H-covered Si(001)-2×1, strained by −1.5% in its plane, neutral N atom on Si's site, 2.29 nm² cell | rev-vdW-DF2//r2SCAN+rVV10 (remark: r2SCAN+rVV10 missed its lab check) | segregation energy from the ninth atomic layer to the top atomic layer, with that site's H gone to the gas as ½ H2 (negative if favourable) -1.38 eV
2×1-reconstructed, hydrogen-passivated silicon (001) surface under −3.0% epitaxial strain, neutral S atom on Si's site, cell area 2.22 nm² | HSE06-D3(BJ)//r2SCAN+rVV10 (remark: r2SCAN+rVV10 missed its lab check; a carrier lies partly on the slab's underside; a state is metallic, and so sensitive to the k-mesh; its electronic state is in doubt) | segregation energy from the ninth atomic layer to the top atomic layer, with that site's H gone to the gas as ½ H2 (negative if favourable) -1.36 eV